Compound; Symmetry; Case; Functional; Result
Mg3V9FeSi5; P-62m; -; DFT (PBE); maximum site-projected spin moment 0.340 μB
Mg3CdZn2O6; No. 8; -; DFT (PBE); "lattice parameter along the a axis 12.16 Å; unit-cell parameter b 3.346 Å; length of lattice vector c 7.903 Å; ρ 4.390 g/cm³; average nearest-neighbor distance ⟨d_NN⟩ 2.009 Å; conventional unit-cell parameter β 104.1 °"
PdAu2In3; No. 160; -; DFT (PBE); E_f -0.21 eV/atom
In2GaAlN4; No. 156; -1.2% uniaxial strain parallel to [0001]; GFN1-xTB (tight binding); "E_strained − E_unstrained 0.884 meV atom⁻¹; uniaxial stress σ (positive in tension) -1.572 GPa"